Calculated properties

| compound | symmetry | case | functional | calculated band gap E_g [eV] | measured |
|---|---|---|---|---|---|
| scheelite-type YVO4 | I41/a, tetragonal | under 1.5 GPa pressure | DFT-HSE06 | 4.5 | YVO4 (I41/amd) at ambient pressure: band gap = 3.8 eV |